{"formula": "AgYScAl", "sg": "F-43m", "xc": "PBEsol", "single-crystal elastic constant C44 [GPa]": 46.61, "polarization-averaged intraband plasma energy [eV]": 3.109, "direction-averaged ρλ [10⁻¹⁶ Ω m²]": 16.73, "VRH Poisson's ratio": 0.328, "vL (polycrystal) [km/s]": 4.771, "aggregate shear-wave velocity VS [km/s]": 2.414}
{"formula": "rhombohedral PtSe", "sg": "R3m", "case": "+3% (0001) biaxial strain, out-of-plane dimension fixed", "xc": "r2SCAN", "remark": "without LO-TO splitting", "highest phonon wavenumber at q = 0 (without LO–TO splitting) [cm⁻¹]": 206}
{"formula": "Ba2Sc2O5", "sg": "C2/m", "xc": "r2SCAN+D3(BJ)", "V/N [Å³/atom]": 16.3}
{"formula": "cubic perovskite strontium ferrate(IV)", "case": "+3% (110) biaxial strain, out-of-plane dimension fixed", "xc": "r2SCAN", "average nearest-neighbour interatomic distance [Å]": 2.101, "smallest first-neighbour distance of oxygen [Å]": 1.943, "first-shell O bond distance (max.) [Å]": 1.971}
{"formula": "monoclinic MnCo4Pd", "sg": "P2/m", "xc": "PBEsol+SOC", "electronic DOS in a window of about ±0.2 eV centered on the Fermi energy [states/eV per atom]": 0.858, "maximum spin magnetic moment on a single atom [μ_B]": 3.346, "maximum absolute site-resolved orbital moment m_orb [μ_B]": 0.081}
{"formula": "Al3P2As", "sg": "Imm2", "case": "+1.5% biaxial strain in the (100) plane", "xc": "PET-MAD-S 1.6+D3(BJ) (machine-learned potential)", "V/N [Å³/atom]": 21.4}
{"formula": "Hf3S3Se2Te", "sg": "P3m1", "xc": "MS0", "remark": "doubtful: it includes the strain energy of another functional's geometry", "formation enthalpy [eV/atom]": -1.41}
{"formula": "RbKSe", "sg": "P4/nmm", "xc": "PET-OMat-S (machine-learned potential)", "bulk modulus B0 [GPa]": 14}